{"formula": "orthorhombic barium magnesium manganese telluride BaMg2MnTe4", "sg": "Cmcm", "xc": "r2SCAN+rVV10", "net magnetic moment [μB/atom]": 0.00}
{"formula": "hexagonal Ti3Fe2Zn3 intermetallic", "sg": "P-62m", "xc": "r2SCAN", "net magnetic moment [μB/atom]": 0.06}
{"formula": "Co3(PO4)2·8H2O", "sg": "C2/m", "xc": "r2SCAN+U+rVV10", "net magnetic moment [μB/atom]": 0.08}
{"formula": "orthorhombic potassium rhenium sulfide K3ReS4", "sg": "Cmc21", "xc": "r2SCAN+rVV10", "net magnetic moment [μB/atom]": 0.00}
{"formula": "tetragonal magnesium cobalt silicide MgCo2Si", "sg": "P4/mmm", "xc": "r2SCAN", "net magnetic moment [μB/atom]": 0.00}
{"formula": "orthorhombic strontium lanthanum rhodium oxide SrLaRh2O6", "sg": "Pmn21", "xc": "r2SCAN", "net magnetic moment [μB/atom]": 0.10}
{"formula": "AgNiAuO4", "sg": "Imma", "xc": "r2SCAN+U", "net magnetic moment [μB/atom]": 0.24}
{"formula": "tetragonal sodium iron fluoride Na2FeF6", "sg": "I4/mmm", "xc": "r2SCAN+U", "net magnetic moment [μB/atom]": 0.44}
{"formula": "trigonal Hg3RuO2F6", "sg": "P-3m1", "xc": "r2SCAN+rVV10", "net magnetic moment [μB/atom]": 0.00}
{"formula": "tetragonal Sc2MnPd9 intermetallic", "sg": "P4/mmm", "xc": "r2SCAN", "net magnetic moment [μB/atom]": 0.00}
{"formula": "Ag2CuInF6", "sg": "P21/c", "xc": "r2SCAN", "net magnetic moment [μB/atom]": 0.02}
{"formula": "tetragonal Yb2Ru3Ga10 intermetallic", "sg": "P4/mbm", "xc": "r2SCAN", "net magnetic moment [μB/atom]": 0.00}
{"formula": "monoclinic gadolinium aluminum americium oxide Gd3Al4AmO12", "sg": "Pm", "xc": "r2SCAN", "net magnetic moment [μB/atom]": 0.05}
{"formula": "rhombohedral NiCo3As3S5", "sg": "R3", "xc": "r2SCAN", "net magnetic moment [μB/atom]": 0.17}
{"formula": "CaAg2PuS4", "sg": "I-4m2", "xc": "r2SCAN", "net magnetic moment [μB/atom]": 0.53}
{"formula": "triclinic C24H16Cl2CuN2O4", "sg": "P-1", "xc": "r2SCAN+rVV10", "net magnetic moment [μB/atom]": 0.02}
{"formula": "braunite (Mn7SiO12)", "xc": "r2SCAN+U", "net magnetic moment [μB/atom]": 1.45}
{"formula": "trigonal AcPdTeO6", "sg": "P-31c", "xc": "r2SCAN", "net magnetic moment [μB/atom]": 0.00}
{"formula": "cubic rubidium bismuth plutonium oxide Rb2BiPuO6", "sg": "Fm-3m", "xc": "r2SCAN", "net magnetic moment [μB/atom]": 0.00}
{"formula": "IrPt3", "sg": "R-3m", "xc": "r2SCAN", "net magnetic moment [μB/atom]": 0.00}
{"formula": "tetragonal HfVPt6 intermetallic", "sg": "P4/mmm", "xc": "r2SCAN", "net magnetic moment [μB/atom]": 0.20}
{"formula": "rhombohedral Mn2Ti3Nb(PO4)6", "sg": "R3", "xc": "r2SCAN+U", "net magnetic moment [μB/atom]": 0.00}
{"formula": "triclinic Ru4O3F9", "sg": "P1", "xc": "r2SCAN", "net magnetic moment [μB/atom]": 0.00}
{"formula": "Li2PbPuSe4", "sg": "P2/m", "xc": "r2SCAN", "net magnetic moment [μB/atom]": 0.00}
{"formula": "orthorhombic Ni2Pt intermetallic", "sg": "Pnma", "xc": "r2SCAN", "net magnetic moment [μB/atom]": 0.69}
{"formula": "cubic zinc manganese selenide ZnMn2Se4", "sg": "Fd-3m", "xc": "r2SCAN", "net magnetic moment [μB/atom]": 1.14}
{"formula": "tetragonal Tl3Mn2Cl2F5", "sg": "I4/mmm", "xc": "r2SCAN+U+rVV10", "net magnetic moment [μB/atom]": 0.00}
{"formula": "tetragonal FeCo2Pt9 intermetallic", "sg": "P4/mmm", "xc": "r2SCAN", "net magnetic moment [μB/atom]": 0.91}
{"formula": "monoclinic cesium strontium neptunium oxide Cs3Sr2NpO6", "sg": "C2/m", "xc": "r2SCAN+U", "net magnetic moment [μB/atom]": 0.17}
{"formula": "rhombohedral Sc2Fe3Co intermetallic", "sg": "R-3m", "xc": "r2SCAN", "net magnetic moment [μB/atom]": 1.13}
{"formula": "monoclinic Ni4AuGa intermetallic", "sg": "C2/m", "xc": "r2SCAN", "net magnetic moment [μB/atom]": 0.25}
{"formula": "orthorhombic calcium manganese arsenide Ca2MnAs2", "sg": "Cmc21", "xc": "r2SCAN", "net magnetic moment [μB/atom]": 0.00}